LaRu3Si2 [P6/mmm]; GGA-PBE; density of states N(E) averaged over approximately E_F ± 0.4 eV 0.865 states/eV per atom
Mg2Zn2SnSiO8 [Imm2]; rigid-ion Morse (force field); shear modulus (VRH average) 52.42 GPa; VRH-averaged elastic modulus E 140.9 GPa; frequency of the highest optical mode at Γ in the computed cell 905.6 cm⁻¹; ΔE_mix vs. Imma MgZnSnO4 and Imma MgZnSiO4 28.93 meV/atom
TiSn2S4Se2 [Cm]; PBE+D3(BJ); formation energy per atom -0.71 eV atom⁻¹
Cs2HgF4 [I4/mmm], O atom occupying a F lattice site (next to 1 Hg), ε_biaxial = -1.5%, strain plane (001) in the ordered-cell basis, doping level 1/20; r²SCAN; net magnetic moment of the simulation cell (spin only) 1 μ_B; largest local spin magnetic moment μ_spin 0.387 μ_B
Cd2Zn2SeS3 [Fmm2]; GGA-PBEsol; theoretical band gap 1.15 eV
Ga2AlP3 [Cm], neutral Ga vacancy defect, 30-atom host supercell; r²SCAN; mean radial shift ⟨Δr⟩ of the defect's first neighbours (negative if inward) -0.013 Å; maximum atomic displacement in the host lattice 0.033 Å
Hf3C2N (110) [I4/mmm], 9.1 Å thin film; r²SCAN (remark: doubtful); work function Φ 3.19 eV
SiO2 (110) [I-4], 12.3 Å thin film; GGA-PBE; valence band maximum below the vacuum level 7.85 eV; vs observed: SiO2 (amorphous): ionisation energy = 9.4 eV
SnGe3Te4 [Cm]; GGA-PBE; theoretical largest energy gap near the Fermi level 0.331 eV; theoretical energy of the lowest unoccupied state relative to the highest occupied state 0.331 eV
TaNb2C3 (10-10) [P-3m1], 5.4 Å thin film; PET-OMAD-S (machine-learned potential); surface energy σ 3.49 J m-2
LaRuSi [P4/nmm], Fe atom occupying a Ru lattice site, site fraction 1/8; GGA-PBEsol; cell parameter a 4.193 Å; lattice parameter c 7.018 Å; mean dopant–neighbour distance over the 4 closest atoms 2.346 Å; relative change in volume per atom -0.891 %
TiNbMoSi6 [P2]; GGA-PBEsol; cell parameter a 4.688 Å; lattice parameter b 6.497 Å; lattice parameter c 4.697 Å; calculated density 5.418 g/cm^3; mean nearest-neighbour distance 2.531 Å; mean separation ⟨d⟩ between niobium and its 10 closest neighbors 2.664 Å
NaLi2N3C3O3 [Cm]; GGA-PBE; atomic volume 12.6 A^3/atom
TiVMnCo (110) [P4mm], 4.1 Å thin film; GGA-PBE; net magnetic moment μ 0.12 μB per atom
Al6PAs5 [Cm], Sn atom occupying an As lattice site (site 3 of 5), site fraction 1/10; GGA-PBEsol; theoretical largest energy gap near the Fermi level 0.281 eV; theoretical energy of the lowest unoccupied state relative to the highest occupied state 0.000 eV
Ga5AlP6 [P3m1], Sn atom occupying a Ga lattice site (site 1 of 5), doped with 20% tin; GGA-PBE; cell parameter a 3.911 Å; lattice parameter c 20.05 Å; mean dopant–neighbour distance over the 4 closest atoms 2.657 Å; relative change in volume per atom 6.145 %
VTaC2 [R-3m], Ti substituting for Ta, 1 in 7; GGA-PBE; density of states N(E) averaged over approximately E_F ± 0.4 eV 0.432 states/eV per atom
PtPdSi [I-4m2]; SevenNet-l3i5 (machine-learned potential) (remark: doubtful; without LO-TO splitting); highest optical phonon frequency at Γ 277 cm⁻¹
GeSi7 [R3m], Ga atom occupying a Si lattice site (site 7 of 7), site fraction 1/28; GGA-PBE; substitutional energy 0.62 eV
ZrTiSi2 [P21/m], neutral Ti vacancy, 32-atom cell; GGA-PBEsol; mean radial shift ⟨Δr⟩ of the defect's first neighbours (negative if inward) -0.060 Å; maximum atomic displacement in the host lattice 0.115 Å
GeSi2N4 [R3m], neutral Si-on-Ge antisite defect (6-fold site), 28-atom host supercell; GGA-PBE; mean radial shift ⟨Δr⟩ of the defect's first neighbours (negative if inward) -0.067 Å; maximum atomic displacement in the host lattice 0.071 Å
C15 CaNi2 [Fd-3m], neutral Ni vacancy, 24-atom cell, Ca-rich; GGA-PBE (remark: doubtful: it includes the strain energy of another functional's geometry); formation energy E_f 1.15 eV
ThCr2Si2-type CeNi2As2 (100), 4.0 Å thin film; GGA-PBEsol (remark: doubtful); net magnetic moment μ 0.16 μB per atom
wurtzite CdS (11-20), 10.3 Å thin film; HSE06@PBE; E_vac − E_CBM 4.05 eV; vs observed: CdS (P63mc): electron affinity = 4.5 eV (approximate value)